GaN0.969P0.031 [F-43m, cubic], random alloy / r2SCAN meta-GGA / average nearest-neighbor distance d(Ga–N): 1.95 Å / average nearest-neighbor distance d(Ga–P): 2.21 Å
monoclinic ordered AgAlTe1.5Se0.5 [C2, monoclinic], F(Se) / HSE06 hybrid DFT / E(+1/-1) - E_VBM: 1.20 eV / E_CBM - E(+1/-1): 0.87 eV